N12 predicts that Cu₄SnSiTe₆ [Cm, no. 8] (remark: doubtful: it includes the strain energy of another functional's geometry) has an alloy formation enthalpy from the Imm2 parent compounds Cu₂SnTe₃ and Cu₂SiTe₃ of 2.841 meV per atom.